Computed values

With DFT (LDA), we obtain for Ag<sub>2</sub>CS<sub>3</sub> (space group Cmc2<sub>1</sub>, #36) (remark: doubtful: it includes the strain energy of another functional's geometry) a ΔH<sub>f</sub> of 0.13 eV per atom.
With DFT (r2SCAN), we obtain for a 2D slab of Mo<sub>3</sub>Nb<sub>2</sub>VS<sub>12</sub> a ΔH<sub>f</sub> of -1.05 eV per atom.
With SevenNet-l3i5 (machine-learned potential), we obtain for collapsed tetragonal calcium iron arsenide (space group I4/mmm, #139) a ΔH<sub>f</sub> of -0.57 eV per atom.
With vdW-DF-cx, we obtain for a 2D slab of GeScSbSe<sub>4</sub> (space group R3m, #160) (1L) a ΔH<sub>f</sub> of -0.45 eV per atom.
With DFT (PBEsol), we obtain for HfTi<sub>2</sub>N<sub>2</sub>O (space group I4mm, #107) a ΔH<sub>f</sub> of -2.13 eV per atom.
With PET-MAD-S 1.6 (machine-learned potential), we obtain for a 2D slab of HfSnS<sub>2</sub>Se<sub>2</sub> (space group Pm, #6) (1L) (remark: doubtful: it includes the strain energy of another functional's geometry) a ΔH<sub>f</sub> of -1.01 eV per atom.
Calculations on a 2D slab of AlInTeSe with DFT (r2SCAN) yield a ΔH<sub>f</sub> of -0.60 eV per atom.
Calculations on Cd<sub>8</sub>Se<sub>3</sub>STe<sub>4</sub> (space group P3m1, #156) with DFT (PBEsol) yield a ΔH<sub>f</sub> of -0.44 eV per atom.